Calculated properties

the CO2* → CO* + O* step on an Ir(211) surface pre-dosed with 7.3 CO per nm² (lateral cell area: 1.09 nm²) was studied in r2SCAN+rVV10//rev-vdW-DF2 (remark: not checked against measurements; the layer rearranges into a lower form than its reference; the layer rearranges into a higher form than its reference, and a lower one may exist; the layer has a lower arrangement that the search missed), where its energy change of the surface reaction, each species adsorbed on its own equals -0.52 eV. gaseous GaCl(NMe2)2 (name: chlorobis(dimethylamido)gallium) was studied in binary-encounter-Bethe (BEB) theory on G0W0 levels//ωB97X-D3(BJ) (remark: this method missed its lab check), where its peak total electron-impact ionisation cross-section equals 23.2 Å².